DFT results

Be/Si co-doped zinc-blende GaN (12.5% Be and 12.5% Si, as fractions of cation sites), cell and ions relaxed to zero stress, single Ga₃₆Be₆Si₆N₄₈ SQS cell / HSE06 on r²SCAN+rVV10 geometries (remark: not checked against measurements) / ΔE vs. wurtzite (B4): -13.6 meV per formula unit